r2SCAN+rVV10 run on CaSi2O5 [P-1] finished: magnetic moment = 0.0 Bohr magnetons per atom
r2SCAN run on trigonal CaO6U2 [P-3m1] (remark: the magnetic order is undecided) finished: magnetic moment = 0.2 Bohr magnetons per atom
PBEsol run on tetragonal La2O5Re [I4/m] finished: magnetic moment = 0.0 Bohr magnetons per atom
PBEsol run on monoclinic Cu2Te3Y [C2/m] finished: magnetic moment = 0.0 Bohr magnetons per atom
r2SCAN+rVV10 run on Y2CuS [Cmcm] finished: magnetic moment = 0.0 Bohr magnetons per atom
r2SCAN+rVV10 run on trigonal Cu2GeS4Sr [P3221] finished: magnetic moment = 0.0 Bohr magnetons per atom
r2SCAN run on cubic CaFe31 [Fm-3m] finished: magnetic moment = 2.6 Bohr magnetons per atom
r2SCAN+rVV10 run on tetragonal Mg4Zr3 [I4/mmm] (remark: the magnetic order is undecided) finished: magnetic moment = 0.1 Bohr magnetons per atom
r2SCAN run on cubic Ga8OsPd16Zr7 [Fm-3m] (remark: the magnetic order is undecided) finished: magnetic moment = 0.0 Bohr magnetons per atom
r2SCAN run on monoclinic As4Hf3Ni4 [Pm] finished: magnetic moment = 0.0 Bohr magnetons per atom
SCAN run on monoclinic O6Sc3Y [P21/m] finished: magnetic moment = 0.0 Bohr magnetons per atom
r2SCAN run on Y8CrNi8Bi7 [F-43m] finished: magnetic moment = 0.0 Bohr magnetons per atom
r2SCAN run on TaGe2 [Pnma] finished: magnetic moment = 0.0 Bohr magnetons per atom
r2SCAN run on monoclinic Al4Ba6O15Y2 [P2/c] finished: magnetic moment = 0.0 Bohr magnetons per atom
r2SCAN run on Sr6CaSn(BO3)6 [R-3] finished: magnetic moment = 0.0 Bohr magnetons per atom
r2SCAN+rVV10 run on Ca2CdSe3 [Cc] finished: magnetic moment = 0.0 Bohr magnetons per atom
r2SCAN+rVV10 run on tetragonal CdHg2Mg2Se5 [I-4m2] finished: magnetic moment = 0.0 Bohr magnetons per atom
HSE06 run on petedunnite (CaZnSi2O6) [C2/c] finished: magnetic moment = 0.0 Bohr magnetons per atom
r2SCAN+rVV10 run on tetragonal Cd4Ga2HgSe8 [I-4m2] finished: magnetic moment = 0.0 Bohr magnetons per atom
HSEsol run on monoclinic Cd16Mg7PbS8Se16 [Pm] finished: magnetic moment = 0.0 Bohr magnetons per atom
LDA run on orthorhombic FeSiTa [Pnma] finished: magnetic moment = 0.0 Bohr magnetons per atom
r2SCAN run on orthorhombic La2NiRh2 [Cmce] finished: magnetic moment = 0.0 Bohr magnetons per atom
r2SCAN+rVV10 run on Pt2Cd [Fd-3m] finished: magnetic moment = 0.0 Bohr magnetons per atom
HSEsol run on cubic ordered Mg0.25Cd0.75Te [P-43m] finished: magnetic moment = 0.0 Bohr magnetons per atom